Computed values

compound; system; functional; remark; result
amorphous Ga2O3; "metal with the most spin at an O vacancy holding one H (charge 0; with one electron trapped on metals)"; HSE06 on r2SCAN geometries; "not checked against measurements; a learned potential made the glass; this method's Ga and In couplings were 30 to 70% too small in two measured radicals; the isotropic part lacks core polarization; such forms are almost never the stable ones; some sites may ionize in a larger cell"; isotropic ⁶⁹Ga hyperfine coupling (mean over the 6 sites where it's bonded to 4 O) 2788 MHz
amorphous InGaZnO4 of low density (5.24 g/cm³); "Ga atom (neighbours O at 1.84, 1.85, 1.89 and 1.97 Å; nearest metal In at 3.06 Å; 1.76 Å from the defect) at an O vacancy (charge +1; the missing O was bonded to 2 Ga and 1 Zn; nearest metals Ga at 1.8 Å, Ga at 1.8 Å, Zn at 2.2 Å, Ga at 3.2 Å and In at 3.4 Å)"; LAK on r2SCAN geometries; "not checked against measurements; a learned potential made the glass; the isotropic part lacks core polarization; this form is never the stable one in HSE06"; "⁶⁹Ga isotropic hyperfine coupling constant 308 MHz; smallest-magnitude principal component of the ⁶⁹Ga HFC tensor 285 MHz; intermediate-magnitude principal value of the ⁶⁹Ga hyperfine tensor 287 MHz; ⁶⁹Ga hyperfine coupling Azz (largest-magnitude principal value) 352 MHz"